Simulation summary

## Tl2SrFeCl6 (P21/c, #14)
r2SCAN+U+rVV10 results
nearest neighbours (Fe–Cl): 2.47 Å
nearest neighbours (Sr–Cl): 2.84 Å
nearest neighbours (Tl–Cl): 3.15 Å